Compound, Symmetry, Functional, Electron effective mass [electron masses]
O9Pb3Sn2Zr, "Amm2, no. 38", LDA, 0.47
SSe3Te2Zn6, "P1, no. 1", PBEsol, 0.07